Relaxed structures from a DFT study of these cases:
- the reaction Zr(NH2)* + F* + NH3(g) → Zr(NH2)2* + HF(g) at a top Zr atom (originally bonded to 6 F; already out on the surface, 6.4 Å from its lattice site) on fluorinated monoclinic ZrO2(-111), with 18.0 F per nm²
- the reaction Zr(NH2)2* + 2 F* → Zr vacancy + ZrF2(NH2)2(g) at a top Zr atom (originally bonded to 6 F; already out on the surface, 6.4 Å from its lattice site) on fluorinated monoclinic ZrO2(-111), with 18.0 F per nm²
- the reaction Zr* + 4 F* → Zr vacancy + ZrF4(g) at a top Zr atom (originally bonded to 6 F; already out on the surface, 6.4 Å from its lattice site) on fluorinated monoclinic ZrO2(-111), with 18.0 F per nm²
- the reaction Zr* + 4 F* + 2 NH3(g) → Zr vacancy + ZrF2(NH2)2(g) + 2 HF(g) at a top Zr atom (originally bonded to 6 F; already out on the surface, 6.4 Å from its lattice site) on fluorinated monoclinic ZrO2(-111), with 18.0 F per nm²
- a top Zr atom (originally bonded to 6 F; already out on the surface, 6.4 Å from its lattice site) carrying 1 NH2 (the surface has 1 F fewer) on fluorinated monoclinic ZrO2(-111), with 18.0 F per nm²
- a top Zr atom (originally bonded to 6 F; already out on the surface, 6.4 Å from its lattice site) carrying 2 NH2 (the surface has 2 F fewer) on fluorinated monoclinic ZrO2(-111), with 18.0 F per nm²

They can include metastable forms and reference structures, such as a clean host or a free molecule. Learned potentials proposed many of the starting structures, and made any amorphous part.

A slab (F46H4N2O48Zr36), relaxed in r2SCAN+rVV10 with the first 48 atoms held:
136
Lattice="11.9703 0 0 -4.9808 11.1149 0 0 0 30" pbc="T T F"
F 9.416 1.998 6.005
F 3.769 5.708 6.004
F -1.879 9.416 6
F 6.556 1.361 6.582
F 0.907 5.067 6.582
F 7.224 8.771 6.582
F 2.499 2.951 6.812
F 8.819 6.657 6.812
F 3.168 10.36 6.813
F -0.054 2.424 6.918
F 6.268 6.127 6.92
F 0.618 9.832 6.919
F 1.662 0.015 7.116
F 7.983 3.722 7.116
F 2.332 7.427 7.116
F 10.669 0.321 7.457
F 5.018 4.027 7.457
F -0.633 7.733 7.457
Zr 9.733 2.516 7.792
Zr 4.082 6.221 7.793
Zr -1.568 9.925 7.79
O 4.276 0.652 7.855
O -1.375 4.358 7.854
O 4.945 8.062 7.856
Zr 6.382 0.217 8.083
Zr 0.73 3.923 8.081
Zr 7.05 7.628 8.082
Zr 3.832 2.529 8.253
Zr -1.818 6.235 8.253
Zr 4.502 9.94 8.254
F 8.421 0.907 8.529
F 2.77 4.612 8.528
F -2.88 8.319 8.529
Zr 0.496 0.382 8.725
Zr 6.815 4.087 8.724
Zr 1.165 7.793 8.724
F 1.828 2.098 8.913
F 8.149 5.802 8.914
F 2.499 9.507 8.915
O 5.924 2.207 8.965
O 0.273 5.912 8.964
O 6.593 9.617 8.966
O -0.662 2.122 9.224
O 5.658 5.827 9.225
O 0.008 9.533 9.225
O 8.57 3.279 9.473
O 2.92 6.984 9.473
O -2.73 10.69 9.473
O 3.853 2.968 10.205
O -1.793 6.662 10.194
O 4.519 10.374 10.196
O 6.659 0.25 10.527
O 1.009 3.947 10.529
O 7.326 7.653 10.508
O 0.222 0.288 10.841
O 6.546 3.994 10.843
O 0.889 7.69 10.842
Zr 5.549 2.034 11.147
Zr -0.078 5.715 11.126
Zr 6.219 9.436 11.129
O 4.246 0.466 11.301
O -1.399 4.164 11.338
Zr 6.022 6.071 11.322
O 4.912 7.87 11.291
Zr 0.388 9.783 11.34
Zr -0.276 2.36 11.359
Zr 8.616 3.535 11.547
Zr 2.953 7.244 11.545
Zr -2.692 10.967 11.535
O 9.715 1.736 11.562
O 4.065 5.441 11.56
O -1.576 9.147 11.576
Zr 8.434 0.163 11.747
Zr -2.87 7.586 11.714
Zr 2.788 3.86 11.781
O 1.791 1.898 12.018
O 8.094 5.614 12.015
O 2.433 9.313 12.025
O 7.319 1.97 12.39
O 1.673 5.651 12.398
O -3.985 9.372 12.369
O 4.502 2.938 12.716
O -1.18 6.617 12.667
O 5.172 10.329 12.677
O -0.254 2.591 13.42
O 6.053 6.356 13.393
O 0.431 10.123 13.407
O 3.32 7.511 13.649
O 2.624 0.037 13.669
O 8.89 3.78 13.72
O 2.375 3.668 13.936
O -3.233 7.402 13.863
F 0.821 7.537 13.921
O 3.079 11.072 13.878
Zr 7.8 5.553 14.098
Zr 2.154 9.232 14.145
F 0.166 0.038 14.153
Zr 1.461 1.803 14.179
F 6.468 3.795 14.231
F -0.131 4.977 14.365
F 5.562 1.376 14.53
F 6.234 8.753 14.494
Zr -1.159 7.034 14.608
Zr 7.694 1.988 14.69
Zr 4.421 3.372 14.727
Zr -3.596 9.373 14.66
Zr 5.109 10.752 14.671
Zr 1.937 5.701 14.76
O 9.737 1.544 14.895
O 4.025 5.3 14.942
O -1.533 8.936 14.95
Zr 4.885 7.118 15.122
Zr -0.735 10.816 15.137
Zr -1.397 3.404 15.278
F 3.25 1.805 15.439
F -2.43 5.613 15.441
F 3.909 9.248 15.45
F 6.697 5.962 15.757
F 0.995 9.591 15.764
N 0.323 2.146 16.008
F 0.214 6.66 16.031
F 2.705 7.178 15.955
F -2.887 10.782 15.996
F 7.445 0.821 16.217
F 8.087 8.338 16.237
N 8.534 3.256 16.293
F 1.84 4.546 16.292
F 6.116 10.591 16.342
F 5.374 3.181 16.397
H 0.051 1.268 16.455
H 0.787 2.706 16.721
H 8.143 4.124 16.652
F 4.536 0.145 16.946
F -0.923 4.236 16.941
F 5.138 7.52 16.946
H 8.564 2.645 17.107

A slab (F46H4N2O48Zr36), relaxed in r2SCAN+rVV10 with the first 48 atoms held:
136
Lattice="11.9703 0 0 -4.9808 11.1149 0 0 0 30" pbc="T T F"
F 9.416 1.998 6.005
F 3.769 5.708 6.004
F -1.879 9.416 6
F 6.556 1.361 6.582
F 0.907 5.067 6.582
F 7.224 8.771 6.582
F 2.499 2.951 6.812
F 8.819 6.657 6.812
F 3.168 10.36 6.813
F -0.054 2.424 6.918
F 6.268 6.127 6.92
F 0.618 9.832 6.919
F 1.662 0.015 7.116
F 7.983 3.722 7.116
F 2.332 7.427 7.116
F 10.669 0.321 7.457
F 5.018 4.027 7.457
F -0.633 7.733 7.457
Zr 9.733 2.516 7.792
Zr 4.082 6.221 7.793
Zr -1.568 9.925 7.79
O 4.276 0.652 7.855
O -1.375 4.358 7.854
O 4.945 8.062 7.856
Zr 6.382 0.217 8.083
Zr 0.73 3.923 8.081
Zr 7.05 7.628 8.082
Zr 3.832 2.529 8.253
Zr -1.818 6.235 8.253
Zr 4.502 9.94 8.254
F 8.421 0.907 8.529
F 2.77 4.612 8.528
F -2.88 8.319 8.529
Zr 0.496 0.382 8.725
Zr 6.815 4.087 8.724
Zr 1.165 7.793 8.724
F 1.828 2.098 8.913
F 8.149 5.802 8.914
F 2.499 9.507 8.915
O 5.924 2.207 8.965
O 0.273 5.912 8.964
O 6.593 9.617 8.966
O -0.662 2.122 9.224
O 5.658 5.827 9.225
O 0.008 9.533 9.225
O 8.57 3.279 9.473
O 2.92 6.984 9.473
O -2.73 10.69 9.473
O 3.856 2.968 10.198
O -1.795 6.662 10.194
O 4.519 10.378 10.199
O 6.661 0.243 10.522
O 1.002 3.943 10.515
O 7.325 7.66 10.512
O 0.223 0.289 10.841
O 6.544 3.994 10.841
O 0.889 7.691 10.84
Zr 5.566 2.022 11.127
Zr -0.085 5.715 11.124
Zr 6.211 9.442 11.137
O 4.252 0.465 11.305
Zr 6.026 6.075 11.326
O 4.908 7.871 11.288
Zr 0.389 9.777 11.335
Zr -0.279 2.357 11.359
O -1.398 4.163 11.35
Zr 2.954 7.239 11.542
Zr -2.691 10.971 11.532
O 9.721 1.739 11.563
Zr 8.611 3.533 11.558
O 4.073 5.435 11.575
O -1.582 9.15 11.562
Zr -2.871 7.593 11.712
Zr 8.437 0.172 11.764
Zr 2.77 3.862 11.755
O 1.791 1.902 12.017
O 8.096 5.618 12.01
O 2.446 9.306 12.025
O 7.326 1.966 12.371
O 1.671 5.645 12.376
O -3.986 9.383 12.376
O 4.478 2.922 12.685
O -1.174 6.624 12.667
O 5.168 10.338 12.692
O -0.242 2.584 13.428
O 6.076 6.42 13.394
O 0.412 10.056 13.396
O 2.629 0.045 13.672
O 8.9 3.798 13.737
O 3.313 7.473 13.664
O 2.397 3.675 13.919
O -3.219 7.415 13.859
F 0.844 7.51 13.928
O 3.055 11.081 13.89
F 6.465 3.851 13.989
Zr 7.821 5.569 14.093
Zr 2.159 9.228 14.129
F 0.165 0.046 14.195
Zr 1.475 1.812 14.189
F 5.554 1.292 14.383
F -0.11 4.979 14.36
F 6.237 8.782 14.523
Zr 4.484 3.353 14.631
Zr -1.136 7.034 14.611
Zr -3.593 9.379 14.657
Zr 5.086 10.773 14.693
Zr 7.627 2.019 14.777
Zr 1.967 5.684 14.765
O 9.699 1.562 14.898
O 4.08 5.252 14.966
O -1.531 8.93 14.97
Zr 4.904 7.108 15.116
Zr -0.727 10.802 15.125
Zr -1.39 3.403 15.266
F 3.307 1.844 15.439
F -2.418 5.631 15.446
F 3.902 9.231 15.439
F 6.696 5.887 15.753
F 1.005 9.583 15.756
N 0.333 2.142 16.011
F 0.243 6.659 16.033
F 2.769 7.112 15.994
F -2.862 10.796 15.995
F 5.818 2.972 16.092
F 7.471 0.78 16.247
F 8.082 8.348 16.237
N 8.584 3.266 16.327
F 1.855 4.528 16.291
F 6.052 10.637 16.387
H 0.055 1.265 16.457
H 0.782 2.71 16.728
H 8.184 4.124 16.7
F 4.585 0.188 16.916
F -0.89 4.251 16.918
F 5.215 7.544 16.925
H 8.638 2.647 17.135

A slab (F46H4N2O48Zr36), relaxed in r2SCAN+rVV10 with the first 48 atoms held:
136
Lattice="11.9703 0 0 -4.9808 11.1149 0 0 0 30" pbc="T T F"
F 9.416 1.998 6.005
F 3.769 5.708 6.004
F -1.879 9.416 6
F 6.556 1.361 6.582
F 0.907 5.067 6.582
F 7.224 8.771 6.582
F 2.499 2.951 6.812
F 8.819 6.657 6.812
F 3.168 10.36 6.813
F -0.054 2.424 6.918
F 6.268 6.127 6.92
F 0.618 9.832 6.919
F 1.662 0.015 7.116
F 7.983 3.722 7.116
F 2.332 7.427 7.116
F 10.669 0.321 7.457
F 5.018 4.027 7.457
F -0.633 7.733 7.457
Zr 9.733 2.516 7.792
Zr 4.082 6.221 7.793
Zr -1.568 9.925 7.79
O 4.276 0.652 7.855
O -1.375 4.358 7.854
O 4.945 8.062 7.856
Zr 6.382 0.217 8.083
Zr 0.73 3.923 8.081
Zr 7.05 7.628 8.082
Zr 3.832 2.529 8.253
Zr -1.818 6.235 8.253
Zr 4.502 9.94 8.254
F 8.421 0.907 8.529
F 2.77 4.612 8.528
F -2.88 8.319 8.529
Zr 0.496 0.382 8.725
Zr 6.815 4.087 8.724
Zr 1.165 7.793 8.724
F 1.828 2.098 8.913
F 8.149 5.802 8.914
F 2.499 9.507 8.915
O 5.924 2.207 8.965
O 0.273 5.912 8.964
O 6.593 9.617 8.966
O -0.662 2.122 9.224
O 5.658 5.827 9.225
O 0.008 9.533 9.225
O 8.57 3.279 9.473
O 2.92 6.984 9.473
O -2.73 10.69 9.473
O 3.851 2.969 10.205
O -1.793 6.665 10.197
O 4.52 10.371 10.192
O 6.654 0.249 10.518
O 1.007 3.954 10.532
O 7.328 7.645 10.505
O 0.22 0.288 10.839
O 6.547 3.993 10.842
O 0.889 7.691 10.841
Zr 5.542 2.035 11.149
Zr -0.085 5.72 11.129
Zr 6.234 9.426 11.113
O 4.246 0.465 11.307
O -1.403 4.164 11.335
Zr 6.024 6.065 11.32
O 4.92 7.869 11.298
Zr 0.386 9.781 11.341
Zr -0.277 2.362 11.361
Zr 8.616 3.531 11.545
O 4.06 5.444 11.548
Zr 2.953 7.248 11.542
Zr -2.696 10.963 11.544
O 9.715 1.731 11.569
O -1.57 9.148 11.579
Zr 8.42 0.161 11.73
Zr -2.872 7.592 11.73
Zr 2.787 3.868 11.78
O 1.789 1.904 12.013
O 8.101 5.609 12.019
O 2.433 9.316 12.028
O 7.314 1.965 12.385
O 1.672 5.661 12.402
O -3.98 9.368 12.356
O 4.505 2.949 12.717
O -1.187 6.622 12.677
O 5.162 10.323 12.653
O -0.253 2.615 13.421
O 6.036 6.289 13.391
O 0.444 10.126 13.414
O 3.332 7.519 13.644
O 2.639 0.057 13.672
O 8.896 3.754 13.724
O 2.378 3.681 13.934
O -3.255 7.405 13.874
F 0.817 7.547 13.927
O 3.101 11.072 13.869
F 0.18 0.075 13.995
Zr 7.804 5.539 14.094
Zr 1.477 1.814 14.165
Zr 2.167 9.234 14.159
F 6.482 3.771 14.265
F -0.132 4.988 14.372
F 6.236 8.679 14.376
F 5.567 1.386 14.538
Zr -1.178 7.051 14.617
Zr 5.162 10.736 14.6
Zr 7.708 1.965 14.69
Zr 4.425 3.38 14.734
Zr -3.66 9.383 14.743
Zr 1.922 5.714 14.763
O 9.769 1.501 14.947
O 4.005 5.305 14.969
O -1.567 8.949 14.96
Zr 4.888 7.105 15.106
Zr -0.737 10.814 15.12
Zr -1.387 3.391 15.274
F 3.25 1.818 15.44
F -2.428 5.601 15.436
F 3.963 9.274 15.444
F 6.698 5.958 15.753
F 0.995 9.583 15.766
F 2.685 7.226 15.932
N 0.339 2.136 16.002
F 0.196 6.677 16.039
F -2.891 10.801 16.008
F 6.451 10.385 16.11
F 7.43 0.807 16.216
N 8.545 3.234 16.292
F 1.816 4.563 16.295
F 8.123 8.255 16.265
F 5.34 3.201 16.423
H 0.105 1.251 16.454
H 8.145 4.102 16.643
H 0.809 2.702 16.707
F 4.531 0.145 16.932
F -0.915 4.224 16.936
F 5.148 7.536 16.926
H 8.58 2.63 17.111

A slab (F46H4N2O48Zr36), relaxed in r2SCAN+rVV10 with the first 48 atoms held:
136
Lattice="11.9703 0 0 -4.9808 11.1149 0 0 0 30" pbc="T T F"
F 9.416 1.998 6.005
F 3.769 5.708 6.004
F -1.879 9.416 6
F 6.556 1.361 6.582
F 0.907 5.067 6.582
F 7.224 8.771 6.582
F 2.499 2.951 6.812
F 8.819 6.657 6.812
F 3.168 10.36 6.813
F -0.054 2.424 6.918
F 6.268 6.127 6.92
F 0.618 9.832 6.919
F 1.662 0.015 7.116
F 7.983 3.722 7.116
F 2.332 7.427 7.116
F 10.669 0.321 7.457
F 5.018 4.027 7.457
F -0.633 7.733 7.457
Zr 9.733 2.516 7.792
Zr 4.082 6.221 7.793
Zr -1.568 9.925 7.79
O 4.276 0.652 7.855
O -1.375 4.358 7.854
O 4.945 8.062 7.856
Zr 6.382 0.217 8.083
Zr 0.73 3.923 8.081
Zr 7.05 7.628 8.082
Zr 3.832 2.529 8.253
Zr -1.818 6.235 8.253
Zr 4.502 9.94 8.254
F 8.421 0.907 8.529
F 2.77 4.612 8.528
F -2.88 8.319 8.529
Zr 0.496 0.382 8.725
Zr 6.815 4.087 8.724
Zr 1.165 7.793 8.724
F 1.828 2.098 8.913
F 8.149 5.802 8.914
F 2.499 9.507 8.915
O 5.924 2.207 8.965
O 0.273 5.912 8.964
O 6.593 9.617 8.966
O -0.662 2.122 9.224
O 5.658 5.827 9.225
O 0.008 9.533 9.225
O 8.57 3.279 9.473
O 2.92 6.984 9.473
O -2.73 10.69 9.473
O 3.859 2.97 10.213
O -1.796 6.662 10.195
O 4.525 10.372 10.198
O 6.664 0.258 10.534
O 1.02 3.948 10.534
O 7.319 7.66 10.516
O 0.221 0.291 10.846
O 6.548 3.998 10.841
O 0.881 7.682 10.839
Zr -0.078 5.718 11.131
Zr 5.551 2.035 11.153
Zr 6.203 9.445 11.163
O 4.244 0.465 11.281
O -1.399 4.172 11.328
Zr 6.021 6.076 11.32
O 4.902 7.866 11.293
Zr 0.385 9.787 11.331
Zr -0.264 2.366 11.353
O 9.727 1.751 11.548
Zr 8.621 3.551 11.532
Zr 2.949 7.232 11.544
Zr -2.693 10.964 11.53
O 4.07 5.428 11.571
O -1.578 9.145 11.572
Zr 8.458 0.167 11.737
Zr -2.873 7.589 11.716
Zr 2.799 3.845 11.8
O 1.815 1.887 12.014
O 8.087 5.624 12.019
O 2.421 9.299 12.002
O 7.338 1.997 12.393
O 1.672 5.64 12.405
O -3.993 9.376 12.38
O -1.191 6.617 12.674
O 5.147 10.313 12.718
O 4.536 2.894 12.752
O -0.165 2.685 13.392
O 6.05 6.385 13.397
O 0.411 10.152 13.397
O 2.614 0.018 13.664
O 8.87 3.804 13.722
O 3.282 7.483 13.653
O 3.03 11.074 13.809
O -3.239 7.417 13.873
F 0.802 7.554 13.922
O 2.411 3.661 13.951
Zr 7.783 5.581 14.102
Zr 2.143 9.238 14.105
F 0.131 0.059 14.205
Zr 1.479 1.793 14.179
F 6.491 3.789 14.323
F -0.127 5.015 14.367
O 9.844 1.62 14.561
Zr 7.808 1.985 14.609
Zr -1.17 7.046 14.621
F 6.216 8.803 14.565
Zr 1.957 5.712 14.743
Zr -3.611 9.397 14.654
F 5.719 1.371 14.755
Zr 4.447 3.386 14.772
Zr 5.03 10.801 14.77
O 4.043 5.31 14.923
O -1.535 8.948 14.973
Zr 4.875 7.14 15.14
Zr -0.731 10.812 15.14
Zr -1.353 3.426 15.222
F 3.296 1.769 15.406
F -2.441 5.605 15.442
F 3.869 9.195 15.417
F 6.693 5.997 15.767
F 1.034 9.649 15.751
N 0.327 2.159 15.994
F 0.202 6.689 16.04
F 2.721 7.136 15.987
F -2.914 10.817 15.986
F 8.231 0.557 16.089
F 8.091 8.376 16.247
N 8.568 3.141 16.287
F 1.836 4.554 16.275
F 6.027 10.709 16.435
H 0.058 1.286 16.452
F 5.239 3.271 16.519
H 0.772 2.738 16.705
H 8.216 4.017 16.665
F -0.935 4.226 16.918
F 4.515 0.1 16.967
F 5.135 7.548 16.962
H 8.664 2.524 17.092

A slab (F46H4N2O48Zr36), relaxed in r2SCAN+rVV10 with the first 48 atoms held:
136
Lattice="11.9703 0 0 -4.9808 11.1149 0 0 0 30" pbc="T T F"
F 9.416 1.998 6.005
F 3.769 5.708 6.004
F -1.879 9.416 6
F 6.556 1.361 6.582
F 0.907 5.067 6.582
F 7.224 8.771 6.582
F 2.499 2.951 6.812
F 8.819 6.657 6.812
F 3.168 10.36 6.813
F -0.054 2.424 6.918
F 6.268 6.127 6.92
F 0.618 9.832 6.919
F 1.662 0.015 7.116
F 7.983 3.722 7.116
F 2.332 7.427 7.116
F 10.669 0.321 7.457
F 5.018 4.027 7.457
F -0.633 7.733 7.457
Zr 9.733 2.516 7.792
Zr 4.082 6.221 7.793
Zr -1.568 9.925 7.79
O 4.276 0.652 7.855
O -1.375 4.358 7.854
O 4.945 8.062 7.856
Zr 6.382 0.217 8.083
Zr 0.73 3.923 8.081
Zr 7.05 7.628 8.082
Zr 3.832 2.529 8.253
Zr -1.818 6.235 8.253
Zr 4.502 9.94 8.254
F 8.421 0.907 8.529
F 2.77 4.612 8.528
F -2.88 8.319 8.529
Zr 0.496 0.382 8.725
Zr 6.815 4.087 8.724
Zr 1.165 7.793 8.724
F 1.828 2.098 8.913
F 8.149 5.802 8.914
F 2.499 9.507 8.915
O 5.924 2.207 8.965
O 0.273 5.912 8.964
O 6.593 9.617 8.966
O -0.662 2.122 9.224
O 5.658 5.827 9.225
O 0.008 9.533 9.225
O 8.57 3.279 9.473
O 2.92 6.984 9.473
O -2.73 10.69 9.473
O 3.835 2.951 10.223
O -1.801 6.651 10.197
O 4.528 10.411 10.186
O 6.648 0.263 10.548
O 1.011 3.909 10.543
O 7.344 7.63 10.522
O 0.24 0.314 10.814
O 6.549 4.002 10.823
O 0.885 7.704 10.837
Zr -0.062 5.72 11.147
Zr 6.192 9.43 11.127
Zr 5.538 2.051 11.179
O 4.92 7.855 11.207
Zr -0.267 2.353 11.285
Zr 6.031 6.071 11.336
Zr 0.409 9.774 11.343
O 4.242 0.46 11.353
O -1.391 4.156 11.351
Zr 8.613 3.543 11.491
Zr -2.679 10.962 11.506
O 9.753 1.754 11.596
O 4.095 5.428 11.594
Zr 2.959 7.245 11.551
O -1.578 9.152 11.599
Zr -2.869 7.562 11.736
Zr 8.441 0.171 11.773
Zr 2.802 3.874 11.853
O 2.456 9.33 12.001
O 1.771 1.864 12.139
O 8.087 5.576 12.087
O 1.699 5.671 12.316
O -3.978 9.402 12.306
O 7.356 2.021 12.37
O 4.487 2.908 12.747
O -1.18 6.629 12.664
O 5.179 10.287 12.668
F -0.224 2.656 13.372
O 6.043 6.458 13.41
O 0.498 10.087 13.401
O 3.461 7.631 13.58
F 8.909 3.782 13.692
O -2.321 11.069 13.82
O 8.111 0.023 13.879
O -3.263 7.446 13.89
O 2.365 3.707 14.01
F 0.863 7.541 14.001
Zr 2.261 9.225 14.148
Zr 1.466 1.748 14.248
Zr 7.66 5.518 14.183
O 0.217 0.123 14.267
F -0.031 5.074 14.328
O 6.514 3.835 14.389
Zr -3.554 9.446 14.479
F 5.637 1.358 14.619
Zr -1.176 6.95 14.631
F 6.347 8.821 14.743
Zr 5.236 10.929 14.673
Zr 7.727 2.085 14.75
Zr 4.522 3.442 14.794
O 9.77 1.727 14.927
O 4.013 5.365 15.047
Zr 1.844 5.606 15.006
O -1.516 8.914 14.996
Zr 4.852 7.206 15.138
Zr -0.596 10.759 15.082
F 3.271 1.73 15.389
F 4.016 9.347 15.423
F 9.428 5.648 15.453
F 6.754 6.3 15.824
F 2.631 7.348 15.844
F 1.135 9.729 15.793
F 0.45 2.192 15.955
F 0.164 6.634 16.136
F 7.555 0.886 16.286
F -3.662 9.814 16.37
F 5.154 3.091 16.581
N 8.366 3.267 16.559
F 1.892 4.551 16.557
H 8.498 4.268 16.659
N 10.755 0.068 16.8
Zr 10.372 2.34 16.906
F -0.885 10.912 16.945
F 4.971 7.569 17.005
H 6.714 10.866 17.032
F -0.849 4.079 17.156
H 7.705 2.999 17.287
H 5.161 10.741 17.484
F 9.833 1.941 18.686

A slab (F46H4N2O48Zr36), relaxed in r2SCAN+rVV10 with the first 48 atoms held:
136
Lattice="11.9703 0 0 -4.9808 11.1149 0 0 0 30" pbc="T T F"
F 9.416 1.998 6.005
F 3.769 5.708 6.004
F -1.879 9.416 6
F 6.556 1.361 6.582
F 0.907 5.067 6.582
F 7.224 8.771 6.582
F 2.499 2.951 6.812
F 8.819 6.657 6.812
F 3.168 10.36 6.813
F -0.054 2.424 6.918
F 6.268 6.127 6.92
F 0.618 9.832 6.919
F 1.662 0.015 7.116
F 7.983 3.722 7.116
F 2.332 7.427 7.116
F 10.669 0.321 7.457
F 5.018 4.027 7.457
F -0.633 7.733 7.457
Zr 9.733 2.516 7.792
Zr 4.082 6.221 7.793
Zr -1.568 9.925 7.79
O 4.276 0.652 7.855
O -1.375 4.358 7.854
O 4.945 8.062 7.856
Zr 6.382 0.217 8.083
Zr 0.73 3.923 8.081
Zr 7.05 7.628 8.082
Zr 3.832 2.529 8.253
Zr -1.818 6.235 8.253
Zr 4.502 9.94 8.254
F 8.421 0.907 8.529
F 2.77 4.612 8.528
F -2.88 8.319 8.529
Zr 0.496 0.382 8.725
Zr 6.815 4.087 8.724
Zr 1.165 7.793 8.724
F 1.828 2.098 8.913
F 8.149 5.802 8.914
F 2.499 9.507 8.915
O 5.924 2.207 8.965
O 0.273 5.912 8.964
O 6.593 9.617 8.966
O -0.662 2.122 9.224
O 5.658 5.827 9.225
O 0.008 9.533 9.225
O 8.57 3.279 9.473
O 2.92 6.984 9.473
O -2.73 10.69 9.473
O 3.836 2.958 10.223
O -1.8 6.658 10.196
O 4.529 10.414 10.185
O 6.649 0.261 10.546
O 1.013 3.908 10.538
O 7.346 7.63 10.525
O 0.235 0.312 10.817
O 6.553 4.004 10.826
O 0.888 7.707 10.836
Zr -0.059 5.721 11.142
Zr 6.195 9.423 11.122
Zr 5.531 2.051 11.172
O 4.926 7.847 11.201
O 4.241 0.459 11.338
Zr -0.263 2.352 11.288
O -1.391 4.158 11.321
Zr 0.4 9.772 11.343
Zr 6.041 6.067 11.358
Zr 8.619 3.558 11.48
Zr 2.967 7.237 11.549
Zr -2.685 10.977 11.515
O 9.754 1.752 11.606
O 4.109 5.422 11.62
O -1.579 9.158 11.613
Zr -2.868 7.558 11.742
Zr 8.438 0.166 11.761
Zr 2.795 3.868 11.858
O 2.455 9.331 12.005
O 1.77 1.875 12.138
O 8.093 5.584 12.102
O 1.704 5.669 12.297
O -3.979 9.401 12.307
O 7.355 2.013 12.36
O -1.171 6.629 12.664
O 5.139 10.25 12.663
O 4.482 2.884 12.751
F -0.199 2.722 13.358
O 6.083 6.479 13.436
O 0.497 10.089 13.41
F 8.939 3.795 13.632
O 3.488 7.631 13.573
O -2.314 11.081 13.801
O 8.086 0.042 13.912
O -3.244 7.463 13.898
O 2.376 3.719 14.029
F 0.883 7.551 14.002
Zr 2.273 9.214 14.136
O 0.207 0.139 14.161
Zr 7.705 5.506 14.239
Zr 1.44 1.772 14.286
O 6.516 3.84 14.332
F -0.005 5.098 14.336
Zr -3.54 9.47 14.462
Zr 7.749 2.1 14.638
Zr -1.156 6.965 14.63
Zr 5.259 10.951 14.631
F 5.69 1.352 14.668
O 9.779 1.74 14.815
Zr 4.535 3.448 14.788
F 6.395 8.85 14.802
O -1.504 8.929 15.03
O 4.02 5.369 15.077
Zr 1.852 5.599 15.058
Zr 4.876 7.207 15.126
Zr -0.602 10.769 15.073
F 3.287 1.729 15.377
F 4.034 9.367 15.403
F -2.5 5.699 15.46
F 6.751 6.281 15.844
F 2.641 7.371 15.838
F 1.219 9.816 15.797
F 0.393 2.153 15.938
F 8.408 3.519 16.089
F 0.186 6.65 16.149
F -3.545 10.123 16.293
N 7.865 1.225 16.632
F 5.169 3.104 16.575
F 1.875 4.539 16.603
N 10.714 0.102 16.79
H 7.728 0.235 16.817
Zr 10.028 2.262 16.927
F 4.993 7.618 16.987
F -0.719 10.999 16.951
H 6.724 11.082 16.986
F -1.092 3.96 17.119
H 7.235 1.705 17.276
H 5.24 10.631 17.46
F 9.671 1.998 18.776
